First-principles data

MgIr$_2$Si$_2$ (magnesium iridium silicide) [P4/nmm, tetragonal]
functional: DFT (r2SCAN)
C11: 233 GPa
C12: 156 GPa
C13: 141 GPa
C33: 300 GPa
C44: 43.4 GPa
C66: 98.1 GPa

Y-Ta-Ni compound Y$_2$TaNi$_9$ [P4/mmm, tetragonal]
functional: DFT (r2SCAN)
shortest Ni–Ni distance: 2.53 angstrom
minimum tantalum–nickel bond distance d$_{min}$: 2.53 angstrom
minimum yttrium–nickel bond distance d$_{min}$: 2.65 angstrom

Rb$_2$Ag$_2$TiSe$_4$ (rubidium silver titanium selenide) [C222, orthorhombic]
functional: r2SCAN+rVV10
formation enthalpy: -1.07 eV per atom

C20H14Te2 [C2/c]
functional: r2SCAN+rVV10
effective mass of holes in the b direction: 2.8 m0
effective hole mass m$_h$ parallel to [101]: 5.4 m0

Mn-Ni-Al compound Mn$_2$Ni$_9$Al [P4/mmm, tetragonal]
functional: DFT (r2SCAN)
mean Bader basin volume V$_{Bader}$ of Mn: 10.0 Å³
mean Bader basin volume V$_{Bader}$ of Ni: 12.0 Å³
mean Bader basin volume V$_{Bader}$ of Al: 5.0 Å³

CsSrF$_3$ (cesium strontium fluoride) [R-3c, rhombohedral]
functional: DFT (r2SCAN)
minimum strontium–fluorine bond distance d$_{min}$: 2.39 angstrom
minimum cesium–fluorine bond distance d$_{min}$: 3.08 angstrom

RbErO$_2$ (rubidium erbium oxide) [R-3m, rhombohedral]
functional: DFT (r2SCAN)
energy offset between the first and second valence bands: 0.00 eV

Hf-Pd-In compound HfPdIn [P-62m, hexagonal]
functional: DFT (r2SCAN)
ρλ product along the least favorable axis: 219 ×10⁻¹⁶ Ω m²

CaAgTeBr [R-3m, rhombohedral]
functional: hybrid DFT (HSE06)
theoretical energy gap: 2.59 eV

Y-Ni-Ir compound Y$_4$Ni$_3$Ir [Pmm2, orthorhombic]
functional: DFT (r2SCAN)
C44: 41.1 GPa
C55: 34.8 GPa
C66: 31.5 GPa

K2AcBiTe4 [P2/m]
functional: hybrid DFT (HSE06)
theoretical E$_g$^dir: 2.17 eV
theoretical SOC-corrected band gap: 1.31 eV
theoretical lowest direct bandgap including spin-orbit interaction: 1.47 eV

TaVS (tantalum vanadium sulfide) [P2$_1$/c, monoclinic]
functional: DFT (r2SCAN)
theoretical energy gap: 0.00 eV